compound; symmetry; system; functional; remark; formation energy from the elements [eV per atom]
orthorhombic As3NbO7; C2221; -; DFT-PBEsol; -; -1.6
cubic Ru3Ta; Pm-3m; -; DFT-r2SCAN; -; -0.2
rhombohedral MnKBr6; R-3; -; DFT-PBEsol; -; -0.9
tetragonal NiCo3Ta2Si4; P-4m2; -; DFT (LDA); doubtful; -0.6
triclinic Ga2CuAgTe3Se; P1; ordering with P1 symmetry, 50% of pairs unlike; PET-MAD-S 1.6+D3(BJ) (machine-learned potential); -; -0.3
NbPtSi; Imma; -; DFT-r2SCAN; -; -0.7
Sr3In2O4Te2; R-3m; -; HSE06+D3(BJ); doubtful: it includes the strain energy of another functional's geometry; -1.6
trigonal Mg5CaAs4; P-3m1; -; DFT (LDA); -; -0.8
LuAuSnS3; Cmcm; -; DFT-r2SCAN; -; -1.1
Y2FePt3Si4; P-4m2; -; DFT-r2SCAN; -; -1.0
hexagonal TaZr5; P-62m; -; DFT-PBEsol; -; 0.1
trigonal InB5P3Sb3; P3m1; -; PET-OMat-S (machine-learned potential); -; 0.1